Simulation summary

Compound, Space group, Functional, Remark, Mean electron effective mass [m_e]
AgH₃N₃C₃O₃Cl, #160, r2SCAN, doubtful, 4.25
ordered Cs₀.₅Rb₀.₅Al₀.₅In₀.₅O₂, #10, PBEsol, -, 0.33
ordered Cd₀.₂Zn₀.₈S₀.₂Se₀.₈, #160, HSE06, -, 0.14
ordered BeCdS₀.₅Te₁.₅, #115, r2SCAN, -, 0.16
Ba2 Ni1 O6 Pd1, #164, TASK, -, 3.21
Nb1 O5 V1, #31, r2SCAN+D3(BJ), -, 1.59
ordered Cs₀.₅Rb₁.₅Se, #115, WC, -, 0.32
ordered RbSbS₀.₅Se₁.₅, #1, r2SCAN, -, 0.53
Ca3NF3, P21/m, PBEsol+D3, -, 0.53
ordered Ge₀.₅Si₀.₅S₂, #82, HSE06, -, 1.06
ordered In₀.₈Ga₀.₂P, #160, PBEsol, -, 0.06
Hf1 O8 Si2 Sn1, #10, LDA, -, 0.59